Calculated properties

Formula; Symmetry; Case; Method; Density of states within about 0.4 eV of the Fermi level [states/eV per atom]
ZnRu3Ta8; P4/mmm; at 12 GPa; HISS+SOC; 0.466